Calculated properties

1. CsCl-type CuZr, -1.5% biaxial strain in the (111) plane: revPBE theoretical band gap E$_{g}$ 0.00 eV
2. CuPt-ordered InGaP2 (R3m), +1.5% uniaxial strain along [0001]: HSE06@PBE theoretical band gap E$_{g}$ 1.39 eV; vs experiment: unstrained InGaP2 (CuPt-ordered, R3m): band gap = 1.8 eV (298 K, approximate, spontaneously ordered sample)
3. ordered Hf$_{0.75}$Zr$_{0.25}$O$_{2}$ (Amm2, orthorhombic), -0.8% biaxial strain in the (100) plane: PBE0@PBE theoretical band gap E$_{g}$ 7.10 eV
4. Cs$_{2}$Pt$_{3}$S$_{2}$Se$_{2}$ (Fmm2, orthorhombic), +3% uniaxial strain along [100]: HSE06@PBE theoretical band gap E$_{g}$ 2.38 eV